Calculated properties

We ran DFT-PBE on Ga4AlAsPSb3 (P1) and found that its energy relative to the P1 order with 80% unlike pairs is 3.903 meV/atom.